DFT results

hexagonal thallium(I) fluoride [P6₃/mmc] was studied in HSE (remark: doubtful: it includes the strain energy of another functional's geometry), where its formation energy per atom equals -1.7 eV per atom. Measurements on TlF (Pbcm) find a formation enthalpy of -324.7 kJ/mol, or -1.683 eV/atom (298 K).
Within PBEsol+SOC, NiAs-type vanadium monosulfide [P6₃/mmc] is found to have an average DOS within approximately ±0.2 eV of the Fermi level of 0.784 states/eV per atom.
Within LAK, tetragonal Ca2 Ir1 O4 [I4/mmm] (remark: doubtful: it includes the strain energy of another functional's geometry) is found to have a formation energy per atom of -2.2 eV per atom.
Within TASK, ZnGa2SnO6 [R3] is found to have a hole effective mass (harmonic mean over directions) of 1.984 mₑ and a median ħω of optical transitions of 11.55 eV.
rhombohedral C₃H₁₂AlN [R3m] (pressure: 3 GPa) was studied in optB88-vdW, where its calculated lowest direct band-gap energy E_dir equals 5.577 eV.
NiAs-type IrSn (-1.5% biaxial strain parallel to (112̄0)) was studied in GGA-PBEsol, where its average DOS within approximately ±0.2 eV of the Fermi level equals 0.414 states/eV per atom, its average electron speed at the Fermi level equals 7.443 10⁵ m/s, its strain-induced change in total energy equals 7.208 meV per atom and its mean biaxial stress (tension positive) equals -3.593 GPa.
LaCoRhPt3 [Imma] was studied in GGA-PBEsol (remark: not the ground state), where its volume per atom equals 17 Å3/atom.
orthorhombic Hg4 Se4 Te1 Zn1 [Imm2] (-2% biaxial strain parallel to (001)) was studied in GAM, where its volume per atom equals 32 Å3/atom.